Computed values

GaAl7N8 (Cm), Pt interstitial, alloy with ordered site occupancies | DD-RSH-CAM (remark: a lower state may be missing; spin-orbit coupling matters here, and is left out; less sure for a partly filled d or f shell; a charge may not be stable; this method missed its lab check) | transition level above valence band (-1/-2) 5.31 eV | transition level below conduction band (-1/-2) 0.68 eV
amorphous In-Zn oxide (In:Zn = 1:5), Zn atom (bonded to 4 O; 1.86 Å from the defect) at an O vacancy (charge +2; the missing O was bonded to 4 Zn; nearest metals Zn at 1.9 Å, Zn at 2.0 Å, Zn at 2.1 Å, Zn at 2.9 Å and Zn at 3.3 Å) | LAK on r2SCAN geometries (remark: such values missed their lab check; a learned potential made the glass) | quadrupole coupling C_Q of ⁶⁷Zn 15.2 MHz
amorphous-phase Ni30Al45N25, formed by rapid cooling of the melt | PBEsol (remark: its elements have begun to separate, so it may depend on the cell's size; not fully relaxed; a learned potential made the glass) | density of states at the Fermi level 0.32 states/(eV atom)
clean monoclinic ZrO2(-111) slab, Si atom (bonded to 3 H and Si, and to O of the surface) of intact adsorbed Si2H6, coverage = 0.75/nm2 | r2SCAN ΔSCF on r2SCAN+rVV10 geometries (remark: not checked against measurements; at best metastable, as a reacted form is lower) | core-level Si 2p3/2 binding-energy shift (relative to Si bonded to 3 H and Si in gaseous Si2H6) -1.00 eV | initial-state part of the Si 2p3/2 shift (relative to Si bonded to 3 H and Si in gaseous Si2H6) 0.64 eV | final-state (screening) part of the Si 2p3/2 shift (relative to Si bonded to 3 H and Si in gaseous Si2H6) -1.64 eV
formation of 2 OH* from H2O2* on Rh(111) at a precoverage of 3.0 CH2CHCH2 nm⁻², supercell area of 1.01 nm² | harmonic transition-state theory on optB88-vdW//rev-vdW-DF2 (remark: the same calculation in rev-vdW-DF2 missed its lab check on clean surfaces' barriers; any barrier to entering the layer is left out) | log10 of the reaction probability per collision from the gas (300 °C, if the layer doesn't block it) 0.0
TiSi2 (Fddd), S interstitial, competing low-energy geometry, S_Si plus the kicked-out Si in an off-lattice position, S coordination: 5 Ti + 7 Si, d(S–nearest ideal Si site) = 0.06 Å | r2SCAN | vibrational energy ħω of S in the fixed host (lowest of three modes) 28 meV | vibrational energy ħω of S in the fixed host (middle of three modes) 30 meV | vibrational energy ħω of S in the fixed host (highest of three modes) 36 meV
amorphous Ga-Zn oxide (Ga:Zn = 1:1), O atom (neighbours Ga at 1.89 Å (which has 4 O), Ga at 1.90 Å (4 O), Zn at 2.14 Å (4 O), Zn at 2.28 Å (5 O)), defect-free, quenched sample 4, 1 eV broadening, energy scale calibrated to ZnO's measured peak | r2SCAN with a full core hole (remark: such values missed their lab check; a learned potential made the glass) | onset of the O K-edge absorption (where the cross-section reaches 0.25 Mb) 532.73 eV | centroid of the O K-edge absorption (over 528 to 548 eV) 538.32 eV | peak energy of the O K-edge absorption (1st of 2 peaks) 535.2 eV | peak energy of the O K-edge absorption (2nd of 2 peaks) 537.6 eV
thermal atomic layer deposition of MoSi2 from MoO2Cl2 followed by SiH3N(CH3)2 on the Mo/Si-terminated (110) surface of tetragonal MoSi2, doses: 10 Pa for 2 s then 100 Pa for 10 s, with 5 s purges | a mean-field microkinetic model on optB88-vdW//rev-vdW-DF2 (worse than guessing on published processes) (remark: this model missed its lab check; some by-products' volatility is assumed; no growth of MoSi2, with solid SiO2 favoured; that may be false, as this functional puts deposition too far uphill) | net Mo growth per cycle (100 °C) 0.00 atoms/nm² | net Si growth per cycle (100 °C) 0.00 atoms/nm² | net Mo growth per cycle (300 °C) 0.00 atoms/nm² | net Si growth per cycle (300 °C) 0.00 atoms/nm² | net Mo growth per cycle (400 °C) 0.00 atoms/nm² | net Si growth per cycle (400 °C) 0.00 atoms/nm²
A-type La2O3, Ti dopant on a La site, charge 0, spin 1/2, about Cs symmetry, nucleus: Ti with 4 O at 1.91 to 2.03 Å, part of the defect and with the most spin | r2SCAN on HSE06 geometries (remark: transition-metal guests' couplings missed their lab check; much of the isotropic part may be the PAW potential's error; the orbital term is left out, and may be large; in a test radical the isotropic part was over 25% off the all-electron value) | isotropic ⁴⁷Ti hyperfine coupling a 25.4 MHz
SiH3 adsorbate on the Si-terminated (011) surface of PtSi (axis setting b < a < c) precovered with 17.7 Pt atoms per nm², supercell area of 1.58 nm² | RPBE//rev-vdW-DF2 (remark: the same calculation in rev-vdW-DF2 missed its lab check on clean surfaces; a bond is so stretched that an adsorbate may be little more than its pieces) | formation energy (against SiH4(g) and H2(g)) -1.17 eV | change in adsorption energy from the clean surface (positive if weaker) -0.58 eV
Cl/Si(111) (1 ML, one Cl on each top Si), surface Cl atom (bonded to Al of the adsorbate; 3.0 Å above the adsorbate-free surface's top heavy atom) beside reacted AlMe2(OiPr) (split into C4H10AlClO (with Cl from the slab, with no bond to the surface) and CH3 (on Si)), coverage = 0.87/nm2 | PBEsol ΔSCF on r2SCAN+rVV10 geometries (remark: its lab check passed, but had no case like this; other products may be lower) | core-level Cl 2p3/2 binding energy (from the vacuum level of the adsorbate-free surface, calibrated to one measured line) 204.42 eV
NbB2 (P6/mmm), Bi dopant on a B site | r2SCAN (remark: not checked against measurements; the ideal crystal is unstable in this method) | solution energy (against bulk Bi and bulk B) 12.16 eV
cubic diamond (C), substitutional Zr impurity, electrically neutral | HSE06 (partly with r2SCAN force constants) + T-matrix (remark: not checked against measurements; from a small supercell, whose images affect the defect strongly) | lowest resonant phonon-scattering frequency (sharp or broad, from the scattering phase shifts) 5.6 THz
Pd2Si (P-62m), Cu dopant on a Pd site, lowest of the nonequivalent sites, elemental-reference or zero-vacancy-energy bounds for the rich limits, equilibrium with other compounds disregarded | RPBE on r2SCAN geometries (remark: not checked against measurements) | solution energy (Pd-rich, Cu from bulk Cu) 0.83 eV | solution energy (Si-rich, Cu from bulk Cu) -0.17 eV
SiO2/GaN structure with polar interfaces, Ga atom (bonded to 1 F at 1.78 Å and 3 N at 1.93 to 1.95 Å; bonded to the added F; 0.8 Å into the GaN from the interface at the Ga face (0001) of GaN) at a Ga dangling bond (backed by three N) with added F (charge 0; at the interface at the Ga face (0001) of GaN) in a stack | PBEsol ΔSCF on HSE06 geometries (remark: atoms' shifts narrowly missed their lab check; one small model of the interface) | core-level Ga 2p binding-energy shift (relative to the same atom without the defect) 0.39 eV | initial-state part of the Ga 2p shift (relative to the same atom without the defect) 0.06 eV | final-state (screening) part of the Ga 2p shift (relative to the same atom without the defect) 0.33 eV
AlN, Zn dopant on an Al site neighboring a S dopant on a N site, charge 0, atom: S with 3 Al at 2.18 to 2.23 Å and 1 Zn at 2.25 Å, part of the defect | r2SCAN ΔSCF (remark: such values missed their lab check, which had only other elements) | core-level S 2p binding-energy shift (relative to S on N's site at charge +1) -0.85 eV | initial-state part of the S 2p shift (relative to S on N's site at charge +1) -0.79 eV | final-state (screening) part of the S 2p shift (relative to S on N's site at charge +1) -0.06 eV
the reaction RuCl2(CO)3* → RuCl(CO)3* + Cl* on Ru/Si-terminated CsCl-type RuSi(110) precovered with 16.5 Ru per nm², 0.97 nm² cell | rev-vdW-DF2 (remark: this method missed its lab check on clean surfaces' barriers; the program warned about an electronic state; no saddle, as the path falls straight to the products; further bonds break past the saddle; the top lies below the separated reactants or products) | energy of the proposed path's top relative to the gas-phase reactant -6.09 eV
rhombohedral YOF (R-3m), As on O's site | DD-RSH-CAM (remark: this method missed its lab check) | lowest stable charge -1 e
orthorhombic Hf0.5Zr0.5O2 between W(001) electrodes, O atom (bonded to 2 Hf at 2.12 to 2.26 Å and 2 Zr at 2.17 to 2.23 Å; 3.6 Å from the defect's centre; 4.1 Å into the orthorhombic Hf0.5Zr0.5O2 from the electrode's outer plane that the polarization points towards) at interstitial H (1.4 Å outside the electrode's outer plane that the polarization points towards) in a stack | PBEsol ΔSCF on r2SCAN geometries (remark: atoms' shifts narrowly missed their lab check; one small model of the interface; the shift's zero is unsure by a few tenths of an eV) | core-level O 1s binding-energy shift (relative to the mean line 3 to 5.5 Å from the metal in the orthorhombic Hf0.5Zr0.5O2 without the defect) 0.18 eV | initial-state part of the O 1s shift (relative to the mean line 3 to 5.5 Å from the metal in the orthorhombic Hf0.5Zr0.5O2 without the defect) 0.24 eV | final-state (screening) part of the O 1s shift (relative to the mean line 3 to 5.5 Å from the metal in the orthorhombic Hf0.5Zr0.5O2 without the defect) -0.06 eV
ZnO, Cu dopant on a Zn site, N↑ − N↓ equivalent to 2 μB at q = +1 and 1 μB at q = 0 | HISS (remark: this method missed its lab check) | transition level above valence band (+1/0) 0.26 eV | transition level below conduction band (+1/0) 3.20 eV
AlAs (F-43m), pure shear stress on the (111) plane in the [-1-12] direction | r2SCAN | true shear stress (at 1.4% shear strain) 0.52 GPa | true shear stress (at 3.5% shear strain) 1.35 GPa | true shear stress (at 7% shear strain) 2.82 GPa | true shear stress (at 10.5% shear strain) 4.41 GPa | true shear stress (at 14% shear strain) 6.07 GPa | true shear stress (at 17.5% shear strain) 7.74 GPa
Ti(C6H6)2 adsorbed on Si/Ti-terminated Ti5Si3(0001) | detailed balance with unit sticking on rev-vdW-DF2 (remark: this method missed its lab check on binding energies) | log10 of the desorption rate constant in s⁻¹ (200 °C) -8.5 | log10 of the desorption rate constant in s⁻¹ (300 °C) -3.7 | log10 of the desorption rate constant in s⁻¹ (400 °C) -0.4
Ti2AlN (P6_3/mmc), vacancy-assisted La migration, on the Al sublattice, in a pair with one Al vacancy | r2SCAN (remark: not checked against measurements) | solute-vacancy binding energy (positive if they attract) 1.22 eV
single Re adatom at a B-type step on Re(0001) | r2SCAN+rVV10 (remark: this method missed its lab check on barriers) | hopping barrier on the upper terrace 0.505 eV | hopping barrier along the step's foot 0.560 eV | barrier for descending the step by a hop, from its upper edge 1.328 eV | Ehrlich-Schwoebel barrier by a hop (descent saddle less terrace saddle) 0.843 eV | barrier for descending the step by exchange, from its upper edge 0.803 eV | Ehrlich-Schwoebel barrier by exchange (descent saddle less terrace saddle) 0.318 eV